First-principles data

1. Ge2Sc2Te5 (P-3m1), P-3m1 ordered phase, 14% dissimilar pairs: rev-vdW-DF2 formation energy -0.70 eV/atom